Calculated properties

Compound	System	Method	Remark	Activation energy of non-dissociative desorption at 250 °C (Arrhenius) [eV]	lg(k_des/s⁻¹), molecular desorption, T = 150 °C	lg(k_des/s⁻¹), molecular desorption, T = 250 °C	lg(k_des/s⁻¹), molecular desorption, T = 350 °C
methylated amorphous SiO2 (a model of SiOCH), with 2.8 Si-CH3 and 1.4 OH per nm²	(cyclopentadienyl)tris(dimethylamido)hafnium adsorbed, 1.45 nm² cell	transition-state theory on rev-vdW-DF2//r2SCAN+rVV10	not checked against measurements; one patch of a glass that a learned potential made; the slab may have a lower form	0.83	9.8	11.7	12.9